With PBEsol, we obtain for CoFe3Mn3 (space group Cm, monoclinic) ((100) in-plane biaxial strain of -1%) (remark: doubtful) a first-shell Mn bond distance (max.) of 2.448 Å and a strain along the (100) plane normal of 1.001 %.
Calculations on FeMnNi2 (space group Pmmm, orthorhombic) ((100) in-plane biaxial strain of -2%) with PBE yield a first-shell Mn bond distance (max.) of 2.672 Å and a strain along the (100) plane normal of 1.772 %.